First-principles data

amorphous InGaZnO4 of low density (5.24 g/cm³), O atom (neighbours Ga at 1.86 Å (which has 4 O), Ga at 1.86 Å (4 O), In at 2.11 Å (5 O)), defect-free, quenched sample 1, 1 eV broadening, energy scale calibrated to ZnO's measured peak; r2SCAN with half a core hole (remark: such values missed their lab check; a learned potential made the glass); rising-edge energy at 0.25 Mb in the O K-edge absorption spectrum: 532.31 eV; centroid energy of the O K-edge absorption spectrum between 528 and 548 eV: 539.16 eV; O K-edge XANES peak energy (peak 1 of 2): 534.5 eV; O K-edge photoabsorption peak location (no. 2 of 2): 538.5 eV